Calculated properties

bare m-HfO2(001) surface, surface Hf atom (bonded to 6 O, and to F of the adsorbate; 1.2 Å below the adsorbate-free surface's top heavy atom) beside intact adsorbed hexafluorobutadiene, 0.95 nm⁻² coverage
functional: PBEsol ΔSCF on r2SCAN+rVV10 geometries
remark: its lab check passed, but had no case like this; the surface is metastable, as it has a lower form; at best metastable, as a reacted form is lower; a bond of the surface opens; less sure for a transition metal in a compound
Hf 4f7/2 core-level shift with respect to the substrate line: 0.26 eV